Simulation summary

r2SCAN meta-GGA gives V4WMo in F-43m a ⟨q_Bader⟩(V) of 0.22 e, a ⟨q_Bader⟩(W) of -0.70 e and a ⟨q_Bader⟩(Mo) of -0.19 e.
r2SCAN meta-GGA gives Cs2Rb4Au2O in I4/mmm a ⟨q_Bader⟩(Cs) of 0.62 e, a ⟨q_Bader⟩(Rb) of 0.67 e, a ⟨q_Bader⟩(Au) of -1.21 e and a ⟨q_Bader⟩(O) of -1.46 e.
r²SCAN+rVV10 predicts that ZnMgCsCl5 in C2/c, #15 has a ⟨q_Bader⟩(Cs) of 0.87 e, a ⟨q_Bader⟩(Mg) of 1.75 e, a ⟨q_Bader⟩(Zn) of 1.19 e and a ⟨q_Bader⟩(Cl) of -0.76 e.
r²SCAN+rVV10 predicts that MgHg3Te4 in Pmn21 has a ⟨q_Bader⟩(Mg) of 1.59 e, a ⟨q_Bader⟩(Hg) of 0.19 e and a ⟨q_Bader⟩(Te) of -0.54 e.